Computed values

* trigonal Sc3Ir2Co in P-3m1, No. 164: MN15-L (remark: doubtful: the average over energy may be far from the value at the Fermi level itself, and can even change the other way) spin polarisation near the Fermi level 14.38 %
* cubic Cs2KTiF6 in Fm-3m, No. 225, neutral Cu interstitial defect (Cu(i)), 30-atom simulation cell: DFT-PBEsol (remark: doubtful) spin polarisation near the Fermi level 50.11 %, net spin moment of the cell 1.37 μB
* hexagonal Mn2ZnC in P6_3/mmc, No. 194, (10-10) face, slab thickness = 7.3 Å: DFT-PBEsol (remark: doubtful) spin polarisation near the Fermi level -2.92 %
* Hf4ZrCo5 in P4/mmm, (110) surface, 8.8 Å film: DFT-r2SCAN spin polarisation near the Fermi level 5.11 %
* tetragonal Fe3PtNi2 in P4/mmm, No. 123, (110) face, slab thickness = 7.3 Å: DFT-r2SCAN (remark: doubtful) spin polarisation near the Fermi level -65.47 %
* cubic Ti6Ga2C in Fm-3m, No. 225: DFT-PBEsol (remark: doubtful: the average over energy may be far from the value at the Fermi level itself, and can even change the other way) spin polarisation near the Fermi level -3.01 %
* cubic Y4FeGa12 in Im-3m, No. 229, neutral Y-site vacancy (VY), 34-atom simulation cell: r2SCAN+rVV10 spin polarisation near the Fermi level -12.99 %, largest spin moment on one atom 2.400 μB
* cubic MgCr5Se8 in F-43m, No. 216: OFR2 spin polarisation near the Fermi level 99.85 %, largest spin moment on one atom 3.649 μB
* Rh3Ni4, (001) film, about 12 Å thick ({100} on the underlying cubic axes), with Ru for the outermost Rh: DFT-PBEsol spin polarisation near the Fermi level -22.44 %
* trigonal BaIrGeO6 in P312, No. 149: DFT-r2SCAN (remark: not the ground state) spin polarisation near the Fermi level 78.40 %, largest spin moment on one atom 1.282 μB
* tetragonal Mg2MnAu9 in P4/mmm, No. 123: r2SCAN+rVV10 spin polarisation near the Fermi level -11.71 %, largest spin moment on one atom 4.478 μB
* BaMn2PAs in I4mm, Al substituting for Mn, 1 in 10: r2SCAN+rVV10 spin polarisation near the Fermi level -29.60 %, net spin moment of the cell 40.73 μB, largest spin moment on one atom 4.167 μB
* MgV4O8 in Pm, neutral O vacancy (site 5 of 8), 26-atom cell: r2SCAN+D3(BJ)-ATM (remark: doubtful: the average over energy may be far from the value at the Fermi level itself, and can even change the other way) spin polarisation near the Fermi level 90.64 %
* NiAl2O4 spinel: DFT-r2SCAN spin polarisation near the Fermi level -100 %, largest spin moment on one atom 1.642 μB
* rocksalt AmP, (001) face, slab thickness = 11.2 Å: DFT-PBEsol spin polarisation near the Fermi level 99.32 %, largest spin moment on one atom 5.838 μB
* hexagonal Ta2Mn3Si in P6_3/mmc, No. 194, (10-10) face, slab thickness = 12.5 Å: HISS (remark: doubtful: the cells may be in different spin or electronic states, so their differences needn't come from the stated change) spin polarisation near the Fermi level -0.53 %